DFT results

optB86b-vdW run on bilayer of boron phosphide on MoSSe (Se-Mo-S from the bottom) in AbA Ac stacking, stacking sequence read from the bottom up, capital letters denote anions, lattice-matched by strain (remark: not checked against measurements) finished: potential step ΔV (upper minus lower vacuum) = -578.4 mV